| compound | system | functional | remark | IR band intensity per simulation cell (electric field along the surface normal) [km/mol] |
|---|---|---|---|---|
| SiO₂(101) (α-cristobalite, 4.9 single silanols/nm²) | band of the rock of CH3 bonded to C (mixed with the rock of CH2 bonded to C and O; the 3rd highest in wavenumber of 3 such; one mode per cell) at the reacting site after the step O-H* + SiMe3(OEt) → O-SiMe2(OEt)* + CH4, cell area 1.6 nm² | r²SCAN+rVV10 | not checked against measurements; the product may have lower forms | 0.7 |
| Si(100)-2×1 saturated with one NH₂ and one H per dimer (NH₂ groups aligned on one side of the row) | band of the antisymmetric N-H stretch of NH2 bonded to Hf and Si (one mode per cell) at the reacting site after the step N-H* + HfCl4 → N-HfCl3* + HCl, cell area 1.2 nm² | DFT (PBEsol) | not checked against measurements; the product may have lower forms | 0.5 |